With harmonic transition-state theory on optB88-vdW//rev-vdW-DF2, we obtain for the HCOOH* → CHOH* + O* step on the (111) facet of Rh precovered with 1.3 hfac per nm² (1.57 nm² cell, hfac: hexafluoroacetylacetonate) (remark: the same calculation in rev-vdW-DF2 missed its lab check on clean surfaces' barriers; the barrier may be too high, as the path starts above the reactants' lowest state) a log10 k$_{fwd}$ (s⁻¹) at 200 °C of 1.4, a log10 k$_{fwd}$ (s⁻¹) at 300 °C of 3.3, a log10 k$_{fwd}$ (s⁻¹) at 400 °C of 4.6 and a log₁₀(k_−1/s⁻¹), reverse step, per site with θ = 1 for each reacting adsorbate, T = 300 °C of 5.9. With harmonic transition-state theory on optB88-vdW//rev-vdW-DF2, we obtain for the surface reaction CH$_3$CH$_2$I_ads → CH$_2$CH$_2$I_ads + H_ads on Ir(111) with 4.8 × 10¹⁴ cm⁻² of preadsorbed I (supercell area of 1.03 nm²) (remark: the same calculation in rev-vdW-DF2 missed its lab check on clean surfaces' barriers; the layer rearranges into a higher form than its reference, and a lower one may exist) a log10 k$_{fwd}$ (s⁻¹) at 200 °C of 2.4, a log10 k$_{fwd}$ (s⁻¹) at 300 °C of 4.1, a log10 k$_{fwd}$ (s⁻¹) at 400 °C of 5.3, a log₁₀(k_−1/s⁻¹), reverse step, per site with θ = 1 for each reacting adsorbate, T = 300 °C of 5.0 and a log10 of the reactive sticking coefficient at 300 °C, neglecting site blocking by the layer of -7.0. Calculations on the reaction Ru(cymene)(tmm)* + O* → Ru(CH2C(CH)CH2)(cymene)* + OH* on Ru(0001) precovered with 7.5 O per nm² (1.59 nm² cell, cymene: p-cymene, tmm: trimethylenemethane) with harmonic transition-state theory on r2SCAN+rVV10//rev-vdW-DF2 (remark: the same calculation in rev-vdW-DF2 missed its lab check on clean surfaces' barriers; may be too fast, as any rise to the separated fragments isn't counted) yield a base-10 logarithm of the per-site forward rate constant in s⁻¹ at 200 °C and unit coverages of 4.4, a base-10 logarithm of the per-site forward rate constant in s⁻¹ at 300 °C and unit coverages of 5.9 and a base-10 logarithm of the per-site forward rate constant in s⁻¹ at 400 °C and unit coverages of 6.9.